the second intermediate in the aqueous cleavage of the Ge-O bond of Ge(OH)3-OH by HCl (3 further explicit waters, etchant at 1 mol/L, its parts already together, associative path; at this point: adduct) was studied in ωB97M-V/SMD//B3LYP-D4, where its Ge-O WBO (bond to leaving group) equals 0.44, its IAO net charge q(Ge) of the central atom equals 1.62 e, its IAO atomic charge on the departing O atom equals -0.70 e and its Wiberg bond index of the newly formed Ge–Cl bond equals 0.60.
Within ωB97M-V/SMD//B3LYP-D4, the 2nd intermediate in Ge-O cleavage with HF2⁻(aq) as the etching species and the Ge(OH)3-OGeH3 cluster standing in for GeO2 (3 further explicit waters, etchant at 1 mol/L, associative path; at this point: adduct) is found to have a Ge-O WBO (bond to leaving group) of 0.39, an IAO net charge q(Ge) of the central atom of 1.76 e, an IAO atomic charge on the departing O atom of -0.79 e and a Wiberg bond index of the newly formed Ge–F bond of 0.50.
Within ωB97M-V/SMD//B3LYP-D4, the first intermediate in the aqueous cleavage of the Ge-O bond of Ge(OH)3-OSiH3 (a cluster model of SiGe's oxide) by H3PO4 (3 further explicit waters, etchant at 1 mol/L, associative path; at this point: adduct) is found to have a Ge-O WBO (bond to leaving group) of 0.62, an IAO net charge q(Ge) of the central atom of 1.74 e and an IAO atomic charge on the departing O atom of -1.01 e.
the third intermediate in the aqueous cleavage of the Ge-O bond of GeF3-OSiH3 (a cluster model of SiGe's oxide) by HF2⁻ (3 further explicit waters, etchant at 1 mol/L, associative path; at this point: adduct) was studied in ωB97M-V/SMD//B3LYP-D4, where its Ge-O WBO (bond to leaving group) equals 0.42, its IAO net charge q(Ge) of the central atom equals 1.88 e and its IAO atomic charge on the departing O atom equals -0.84 e.
the second intermediate in the aqueous cleavage of the Ge-O bond of Ge(OH)F2-OGe(OH)3 (a cluster model of GeO2) by H2O2 (keeping its O-O bond) (3 further explicit waters, etchant at 1 mol/L, associative path; at this point: adduct) was studied in ωB97M-V/SMD//B3LYP-D4, where its Ge-O WBO (bond to leaving group) equals 0.64, its IAO net charge q(Ge) of the central atom equals 1.77 e and its IAO atomic charge on the departing O atom equals -0.95 e.
Within ωB97M-V/SMD//B3LYP-D4, the second transition state (TS2) in the mechanism by which HF cleaves the Ge–O bond of Ge(OH)F2-OGe(OH)3 (a cluster representing GeO2) in water (3 further explicit waters, etchant at 1 mol/L, associative path; at this point: Ge-O forms) is found to have a Ge-O WBO (bond to leaving group) of 0.69, an IAO net charge q(Ge) of the central atom of 1.85 e, an IAO atomic charge on the departing O atom of -0.94 e and a forming-bond Ge–O Wiberg index of 0.04.
the fifth transition state in the aqueous cleavage of the Ge-O bond of Ge(OH)3-OSiH3 (a cluster model of SiGe's oxide) by two HF (3 further explicit waters, etchant at 1 mol/L, its parts already together, associative path; at this point: Ge-O breaks) was studied in ωB97M-V/SMD//B3LYP-D4, where its Ge-O WBO (bond to leaving group) equals 0.09, its IAO net charge q(Ge) of the central atom equals 1.81 e and its IAO atomic charge on the departing O atom equals -0.90 e.
the first intermediate in the aqueous cleavage of the Ge-O bond of GeCl3-OGeH3 (a cluster model of GeO2) by H2O2 (keeping its O-O bond) (3 further explicit waters, etchant at 1 mol/L, associative path; at this point: adduct) was studied in ωB97M-V/SMD//B3LYP-D4, where its Ge-O WBO (bond to leaving group) equals 0.75, its IAO net charge q(Ge) of the central atom equals 1.27 e and its IAO atomic charge on the departing O atom equals -0.89 e.
Within ωB97M-V/SMD//B3LYP-D4, the first intermediate in the cleavage of the Ge–O bond of the SiGe cluster model GeH2(SiH3)-OH by HF2⁻ in water (3 further explicit waters, etchant at 1 mol/L, associative path; at this point: adduct) is found to have a Ge-O WBO (bond to leaving group) of 0.40, an IAO net charge q(Ge) of the central atom of 0.66 e, an IAO atomic charge on the departing O atom of -0.79 e and a Wiberg bond index of the newly formed Ge–F bond of 0.33.
the second transition state in the aqueous cleavage of the Ge-O bond of Ge(OH)3-OGe(OH)3 (a cluster model of GeO2) by HO2⁻ (keeping its O-O bond) (3 further explicit waters, etchant at 1 mol/L, associative path; at this point: Ge-O breaks) was studied in ωB97M-V/SMD//B3LYP-D4, where its Ge-O WBO (bond to leaving group) equals 0.13, its IAO net charge q(Ge) of the central atom equals 1.73 e and its IAO atomic charge on the departing O atom equals -0.96 e.
Within ωB97M-V/SMD//B3LYP-D4, the fourth intermediate in the aqueous cleavage of the Ge-O bond of Ge(OH)F2-OGe(OH)3 (a cluster model of GeO2) by HF (3 further explicit waters, etchant at 1 mol/L, associative path; at this point: adduct) is found to have a Ge-O WBO (bond to leaving group) of 0.29, an IAO net charge q(Ge) of the central atom of 1.81 e and an IAO atomic charge on the departing O atom of -0.78 e.
Within ωB97M-V/SMD//B3LYP-D4, the first activated complex in the rupture of the Ge-O bond of the GeO2 model cluster Ge(OH)3-OGe(OH)3 by H2O in aqueous medium (3 further explicit waters, in pure water, associative path; at this point: Ge-O forms) is found to have a Ge-O WBO (bond to leaving group) of 0.70, an IAO net charge q(Ge) of the central atom of 1.74 e, an IAO atomic charge on the departing O atom of -0.93 e and a forming-bond Ge–O Wiberg index of 0.22.
the fourth transition state in the aqueous cleavage of the Ge-O bond of Ge(OGeH3)(OH)2-OGeH3 (a cluster model of GeO2) by water (3 further explicit waters, in pure water, associative path; at this point: Ge-O breaks) was studied in ωB97M-V/SMD//B3LYP-D4, where its Ge-O WBO (bond to leaving group) equals 0.19, its IAO net charge q(Ge) of the central atom equals 1.73 e and its IAO atomic charge on the departing O atom equals -0.83 e.
Within ωB97M-V/SMD//B3LYP-D4, the third TS in the Ge-O bond-breaking reaction between HF2⁻(aq) and the GeO2 model cluster GeCl3-OGeH3 (3 further explicit waters, etchant at 1 mol/L, associative path; at this point: 2 H transfers) is found to have a Ge-O WBO (bond to leaving group) of 0.54, an IAO net charge q(Ge) of the central atom of 1.33 e and an IAO atomic charge on the departing O atom of -0.83 e.
Within ωB97M-V/SMD//B3LYP-D4, the 3rd TS of Ge-O scission in GeO2 wet etching (etchant HF, water solvent, cluster model Ge(OH)3-OGeH3) (3 further explicit waters, etchant at 1 mol/L, associative path; at this point: Ge-O breaks) is found to have a Ge-O WBO (bond to leaving group) of 0.07, an IAO net charge q(Ge) of the central atom of 1.81 e and an IAO atomic charge on the departing O atom of -0.85 e.
Within ωB97M-V/SMD//B3LYP-D4, the third intermediate in the aqueous cleavage of the Ge-O bond of Ge(OH)2F-OSiH3 (a cluster model of SiGe's oxide) by water (3 further explicit waters, in pure water, associative path; at this point: adduct) is found to have a Ge-O WBO (bond to leaving group) of 0.38, an IAO net charge q(Ge) of the central atom of 1.78 e and an IAO atomic charge on the departing O atom of -0.85 e.